Ni2SiO4 (Pnma) was studied in r2SCAN, where its total magnetic moment per atom equals 0.0 Bohr magnetons per atom.
Within r2SCAN+rVV10, monoclinic Ca₃Li₄N₆Si₂ (No. 12) is found to have a bulk modulus of 109 GPa.
orthorhombic AgCr₂F₇ (No. 62) was studied in r2SCAN, where its average volume per atom equals 13 Å^3/atom.
Within r2SCAN+D4, hexagonal Cl₂Y (No. 194) is found to have a bulk modulus of 24 GPa.